With r2SCAN meta-GGA, we obtain for KMn4AsS3 (space group I4mm) a magnetic moment of 0.00 μB/atom.
With r2SCAN+rVV10, we obtain for HfBr2F2 (space group P4/mmm) a magnetic moment of 0.00 μB/atom.
Calculations on NaYCu2O4 (space group P4/mmm) with r2SCAN meta-GGA yield a magnetic moment of 0.00 μB/atom.
Calculations on KPt2Pb (space group R-3m) with r2SCAN+rVV10 yield a magnetic moment of 0.00 μB/atom.
Calculations on Li4UZrN4 (space group C2/m) with r2SCAN meta-GGA yield a magnetic moment of 0.00 μB/atom.
With r2SCAN+rVV10, we obtain for Cs3TlBr4 (space group I4_1/amd) a magnetic moment of 0.00 μB/atom.
With r2SCAN+rVV10, we obtain for BaCu2S2 (space group P-3m1) a magnetic moment of 0.00 μB/atom.
Calculations on ZrOsSi (space group P-62m) with r2SCAN meta-GGA yield a magnetic moment of 0.00 μB/atom.
Calculations on Co2TaWTe2 (space group R3m) with r2SCAN+rVV10 (remark: the magnetic order is undecided) yield a magnetic moment of 0.17 μB/atom.
With r2SCAN meta-GGA, we obtain for YCd (space group Cmcm) a magnetic moment of 0.20 μB/atom.
Calculations on FeF4 (space group I4/mmm) with r2SCAN+U yield a magnetic moment of 0.00 μB/atom.
Calculations on La2MgCo (space group Pnma) with r2SCAN meta-GGA yield a magnetic moment of 0.05 μB/atom.
Calculations on LiNi2O4 (space group P4_122) with r2SCAN+U yield a magnetic moment of 0.14 μB/atom.
Calculations on BaGd2CoO5 (space group Immm) with DFT (PBE) yield a magnetic moment of 0.00 μB/atom.
Calculations on Cs2EuMg2Te4 (space group Ibam) with DFT (PBE) yield a magnetic moment of 0.78 μB/atom.
Calculations on Na2TlBSe4 (space group I-4) with r2SCAN meta-GGA yield a magnetic moment of 0.00 μB/atom.
With r2SCAN meta-GGA, we obtain for TlZnPO4 (space group P2_1) a magnetic moment of 0.00 μB/atom.
Calculations on LiYS2 (space group R-3m) with HSE06 hybrid DFT yield a magnetic moment of 0.00 μB/atom.
With r2SCAN+rVV10, we obtain for CsSr2InCl6 (space group R3) a magnetic moment of 0.00 μB/atom.
Calculations on RhPd4Zn5 (space group P4/mmm) with r2SCAN meta-GGA yield a magnetic moment of 0.00 μB/atom.
With DFT (PBE), we obtain for Dion–Jacobson RbCa2Ta3O10 a magnetic moment of 0.00 μB/atom.
Calculations on Na2Ni2TiO5 (space group Cm) with r2SCAN+U yield a magnetic moment of 0.00 μB/atom.
With r2SCAN+rVV10, we obtain for Ba2LaCuSe4 (space group Cmc2_1) a magnetic moment of 0.00 μB/atom.
With r2SCAN+rVV10, we obtain for Cu13Ti5Se16 (space group Pmm2) (remark: the magnetic order is undecided) a magnetic moment of 0.03 μB/atom.
With r2SCAN meta-GGA, we obtain for CsPt3Pb (space group Pmmn) a magnetic moment of 0.00 μB/atom.
Calculations on TlCuZrSe3 (space group Cmcm) with HSE06 hybrid DFT yield a magnetic moment of 0.00 μB/atom.
With r2SCAN meta-GGA, we obtain for Gd2Rh3Ga (space group R-3m) a magnetic moment of 2.37 μB/atom.
With r2SCAN meta-GGA, we obtain for CeIr4Be4 (space group P4_2/nmc) a magnetic moment of 0.00 μB/atom.
Calculations on LaP (space group Cmcm) with DFT (PBE) yield a magnetic moment of 0.00 μB/atom.
Calculations on Cr3VSe2S4 (space group Imm2) with r2SCAN meta-GGA yield a magnetic moment of 1.10 μB/atom.
With r2SCAN meta-GGA, we obtain for Au4Sn5 (space group P6_3/mmc) a magnetic moment of 0.00 μB/atom.
With r2SCAN meta-GGA, we obtain for FeBe4Ga (space group F-43m) a magnetic moment of 0.00 μB/atom.